First-principles data

Within r2SCAN, trigonal Cu2PtSc3O6 (P-3m1) is found to have a ⟨ε2^inter⟩ (λ = 800–2500 nm) of 2.3, an average 700–1350 nm optical absorption per particle volume for a small spherical nanoparticle in water of 8.3 μm² per μm³ and an average 400–700 nm optical absorption per particle volume for a small spherical nanoparticle in water of 6.9 μm² per μm³. Within r2SCAN, TbAu3In2 (P63/mmc) is found to have a ⟨ε2^inter⟩ (λ = 800–2500 nm) of 49.0, an average 700–1350 nm optical absorption per particle volume for a small spherical nanoparticle in water of 2.7 μm² per μm³ and an average 400–700 nm optical absorption per particle volume for a small spherical nanoparticle in water of 12.4 μm² per μm³. Within r2SCAN, tetragonal MnCo2Ga3 (P4/mmm) is found to have a ⟨ε2^inter⟩ (λ = 800–2500 nm) of 35.0, an average 700–1350 nm optical absorption per particle volume for a small spherical nanoparticle in water of 6.2 μm² per μm³ and an average 400–700 nm optical absorption per particle volume for a small spherical nanoparticle in water of 16.9 μm² per μm³. monoclinic InSn4Sb7 (P21/m) was studied in r2SCAN+rVV10, where its ⟨ε2^inter⟩ (λ = 800–2500 nm) equals 120.1, its average 700–1350 nm optical absorption per particle volume for a small spherical nanoparticle in water equals 1.3 μm² per μm³ and its average 400–700 nm optical absorption per particle volume for a small spherical nanoparticle in water equals 5.9 μm² per μm³.